Within DD-PBE0 on HSE06 geometries, an O vacancy next to Zr on the Hf site in HfO₂ (#29) (charge -1, spin 1/2, on the O site with 4 Hf at a mean 2.18 Å, about C1 symmetry, nucleus: Zr with 6 O at 2.10 to 2.42 Å, part of the defect and with the most spin) (remark: hardly checked against measurements for such a metal; much of the isotropic part may be the PAW potential's error; the isotropic part is numerically unsure by about 3 MHz; the electron may be partly the host's own; the orbital term is left out, and may be large; the isotropic part lacks core polarization) is found to have an isotropic ⁹¹Zr hyperfine coupling a of 50.5 MHz. Hg on the Ti site in rutile O₂Ti (total magnetic moment 1 μB for q = +1 and 0 μB for q = 0) was studied in HSE06 (remark: one charge is never the lowest (negative U); depends on the cell's size; the host also self-traps holes; such barriers missed their lab check, and real ones can be far lower), where its classical capture barrier from the configuration-coordinate curves (hole capture at charge 0) equals 0.00 eV and its Marcus capture barrier (hole capture at charge 0) equals 0.00 eV. Within r2SCAN+rVV10, the reaction H2(g) + Cl* → H* + HCl(g) (exchange with a surface group; the molecule's H atom bonds to the surface group's Cl atom, and the rest of the molecule stays on the surface) at a surface In atom on otherwise clean InAs(110) (a neighbouring As bears H, 1.57 nm² cell) is found to have a zero-point correction to the activation barrier (from the adsorbed state) of 0.00 eV, a zero-point correction to the transition-state energy (relative to the separated reactants) of 0.06 eV, a zero-point correction to the adsorption energy before reaction of 0.07 eV and a zero-point correction to the reaction energy (from the separated reactants to the separated products) of 0.04 eV. Within HSE06 (partly with r2SCAN force constants) + T-matrix, H on the C site in 3C-CSi (#216) (charge state 0, 1 unpaired spin, H displaced from the lattice site) (remark: not checked against measurements; leaves out scattering by the defect's spin or reorientation; from a small supercell, whose images affect the defect strongly) is found to have a lowest resonant phonon-scattering frequency (sharp or broad, from the scattering phase shifts) of 4.3 THz. Within harmonic transition-state theory on RPBE//rev-vdW-DF2, H abstraction from (CH₃)₃CNH₂* forming CH₃C(CH₂)(CH₃)NH₂* and H* on Ru(0001) functionalized with 2.5 acac per nm² (1.59 nm² cell, acac: acetylacetonate) (remark: may be too fast, as any rise to the separated fragments isn't counted; the reactant is unbound in this method, so this means little) is found to have a log10 of the forward rate constant in s⁻¹ (200 °C) of 11.5, a log10 of the forward rate constant in s⁻¹ (300 °C) of 11.6 and a log10 of the forward rate constant in s⁻¹ (400 °C) of 11.7. Within r2SCAN+rVV10, the polar Pca2₁ phase of HfO₂ with 6.25 cat.% Al and 3.12 cat.% W (mechanically free, single Hf₂₉Al₂WO₆₄ SQS, monodomain, long axis as 1, polarization as 3, sign of P taken from the fluorite reference) (remark: not checked against measurements) is found to have a piezoelectric constant d33,f of a clamped film (along c) of -4.33 pm/V. Within optB86b-vdW on r2SCAN geometries, dissolved Co in ScAl (Pm-3m) (rich limits set by the pure elements or spontaneous vacancies, ignoring other compounds) (remark: the same calculation in r2SCAN missed its lab check; may not be converged with the cell's size; this route is in doubt) is found to have an equilibrium activation energy of diffusion by Sc vacancies, from its most stable site (Sc-rich) of 3.91 eV and an equilibrium activation energy of diffusion by Sc vacancies, from its most stable site (Al-rich) of 1.45 eV. An In atom (bonded to 6 O; 3.79 Å from the defect) at interstitial H (charge -1; as a hydroxyl; nearest metals In at 2.5 Å, Ga at 2.7 Å, In at 2.8 Å, In at 2.8 Å and Ga at 2.9 Å) in amorphous In-Ga oxide (In:Ga = 2:1) was studied in HSE06 on r2SCAN geometries (remark: such values missed their lab check, which had only other elements; a learned potential made the glass; it may ionize in a larger cell; metals trap two of the electrons, and in HSE06 such forms are almost never as stable as charge +1; includes a lasting rearrangement of the glass), where its quadrupole coupling C_Q of ¹¹⁵In equals 178 MHz. the gas-phase complex formed between Al(CH₃)₂Cl and CH₃CH(CH₃)OH before protolysis releases CH₄ and leaves Al(CH₃CH(CH₃)O)(CH₃)Cl (singlet spin state) was studied in PW6B95-D3(BJ)//ωB97X-D3(BJ) (remark: not checked against measurements), where its enthalpy at 298 K relative to the separated reactants equals -101.2 kJ/mol. Within RPBE//rev-vdW-DF2, the elementary step cyclo[CH₂CH₂CHCHCH]* → CpH* + H* over Rh(100) (remark: not checked against measurements) is found to have a reaction energy (each species adsorbed separately) of -0.33 eV. Within TASK, a Si dangling bond (backed by three Si, a centre of the Pb family) with added O near the interface of SiO₂ on strained Si₀.₇₅Ge₀.₂₅(110), lattice-matched in-plane to Si (distance from interface 2 into the Si₀.₇₅Ge₀.₂₅: 0.8 Å) (remark: one site in one model; a lower structure may be missing; the passivant also bonds to other atoms; the defect moves or rebonds away from this site; the same calculation in HSE06 missed its lab check) is found to have a transition level above valence band of Si0.75Ge0.25 (+1/0) of 0.11 eV. Within transition-state theory on r2SCAN+rVV10, the reaction Si-Si + NH3 → Si-NH2 + H-Si of one molecule with one Si-Si bond in glassy SiO_x at x = 1.75 (Si₄₀O₇₀ structural model) (bond length 2.3 Å (site chosen for a low product energy), attacked Si bonded to 3 O and 1 Si, leaving Si bonded to 3 O and 1 Si, angles to the bond 110°, 110° and 111°) (remark: not checked against measurements; the glass is a bond-switching model; other bonds change too; may be several orders of magnitude too high; no tunnelling or back reaction) is found to have a log10 of the rate constant in s⁻¹ (once the molecule is beside the bond, 25 °C) of -23.1 and a log10 of the rate per bond in s⁻¹ (in equilibrium with the gas at 1 bar, 25 °C) of -31.4. An Al vacancy next to Be on the Al site in 2H-AlN (energetically preferred configuration in each charge state) was studied in r2SCAN (remark: the spin is unsure; not checked against measurements), where its lowest principal value of the elastic dipole (positive if it expands the crystal) (charge 0) equals 0.8 eV, its middle principal value of the elastic dipole (positive if it expands the crystal) (charge 0) equals 0.9 eV and its highest principal value of the elastic dipole (positive if it expands the crystal) (charge 0) equals 3.8 eV. A Zn atom (neighbours O at 1.97, 1.98, 2.03 and 2.04 Å; nearest metal Zn at 3.03 Å) in amorphous oxide of In and Zn in the atomic ratio 2:1 (no defects, quench #7) was studied in HSE06 ΔSCF on r2SCAN geometries (remark: not checked against measurements; a learned potential made the glass), where its core-level Zn 2p binding-energy shift (relative to its element's mean in the defect-free film) equals -0.04 eV. polar orthorhombic (Pca21) Hf₀.₅Zr₀.₅O₂ with Al on 3.12% of the cation sites and H on 1.56% of the anion sites (cell relaxed to zero stress, single Zr₁₆Hf₁₅AlO₆₃H SQS, lowest-energy polarization inversion path found with no imposed uniformity, 32 f.u.) was studied in r2SCAN (remark: not checked against measurements), where its switching barrier equals 47.2 meV per formula unit. Within HSE06, Hf on Ge's site next to Si on Ge's site in alpha-quartz GeO2 (P3121) (charge +1, spin 1/2, about C1 symmetry, nucleus: Si with 4 O at 1.59 to 1.69 Å, part of the defect, 1.69 Å from the atom with the most spin) (remark: HSE06, which gave the structure, may spread the hole too far; the isotropic part lacks core polarization) is found to have a principal ²⁹Si hyperfine value (smallest in size) of 28.4 MHz, a principal ²⁹Si hyperfine value (middle in size) of 29.6 MHz and a principal ²⁹Si hyperfine value (largest in size) of 31.6 MHz. the reaction Si3H8* + Br* → SiH3SiH2SiH2* + HBr* on Si-terminated HfSi(210) (axes b < c < a) was studied in RPBE//rev-vdW-DF2 (remark: not checked against measurements; an adsorbate has partly split), where its reaction energy (each species adsorbed separately) equals 1.12 eV. gaseous Pt(MeCp)HMe2 (name: hydridodimethyl(methylcyclopentadienyl)platinum) was studied in ωB97M-V//ωB97X-D3(BJ), where its change in the cation's energy on relaxing from the neutral's geometry (the cation is rearranged) equals -1.00 eV. Within r2SCAN+rVV10, a surface Pt atom (bonded to 2 H and 9 Pt; 0.1 Å above the adsorbate-free surface's top heavy atom; one of 2 alike) beside reacted SiH3(NiPr2) (split into C6H14NSi (on Pt) and 3 × H (on Pt)) on clean Pt(111) (adsorbed at an areal density of 0.94/nm²) (remark: other products may be lower) is found to have a shortest bond length Pt-H of 1.85 Å, a longest bond length Pt-H of 1.86 Å, a shortest bond length Pt-Pt of 2.75 Å and a longest bond length Pt-Pt of 2.89 Å. Within r2SCAN+rVV10, a shorted metal-ferroelectric-metal structure of Pca2_1 Hf₀.₅Zr₀.₅O₂(001) with N-terminated TiN(111) as top and bottom electrodes (8 cation planes thick, ordered alloy, rock-salt TiN strained to fit the film, abrupt single-domain model, polarization counted from cubic fluorite, with 1/2 O added and 1/2 H added for each outermost cation at its top interface, at the top electrode) (remark: this method missed its lab check; an electrode reconstructed; includes any change in the interface's bonding) is found to have a change in the electron barrier on polarization switching (pointing away from the electrode minus toward it) of 0.93 eV and an effective screening length of 0.067 Å. A Hf atom (bonded to 6 O at 2.04 to 2.24 Å and 1 Hf at 3.73 Å; 2.1 Å from the defect's centre; 6.0 Å into the amorphous HfO2 from the other interface) at an O vacancy (charge 0; 4.4 Å into the amorphous HfO2 from the interface) in a stack of a-HfO₂-coated a-In₃GaZn₂O₈ was studied in HSE06 (remark: one small model of the interface), where its intrinsic-atomic-orbital (IAO) charge of Hf (ground state) equals 1.26 e. Within PBE0-D3(BJ)/SMD//B3LYP-D4, aqueous Si-C hydrolysis of low-k OSG (cluster model SiF₃-CH₃) (6 additional explicit water molecules, pure water, associative mechanism) (remark: this method missed its lab check; in ωB97M-V/SMD it lies below a neighboring minimum, so is no barrier from that side) is found to have a Gibbs energy of the second transition state relative to the separated reactants (2 H transfers, 25 °C) of 27.0 kJ/mol. Within RPBE//r2SCAN+rVV10, the reaction SiH2Cl2(g) → SiH2Cl* + Cl* (dissociative adsorption) at the two atoms of one dimer (bare Si and bare Si) on H-covered silicon (001) surface with 2×1 periodicity, apart from the reaction site, containing one subsurface P atom just under the reaction site (2.36 nm² supercell) (remark: r2SCAN+rVV10 missed its lab check on barriers; a lower path may exist) is found to have an activation barrier (from the adsorbed state) of 0.36 eV. Within HSE06, Hf on the Si site near the interface of Si₄O₅N₂ on Si(001) (at a depth of 1.7 Å in amorphous Si₄O₅N₂ from interface 2, with 1 N and 3 O nearest neighbors) (remark: one site in one model; shallow levels aren't counted) is found to have a stable charge across the gap of Si of 0.00 e.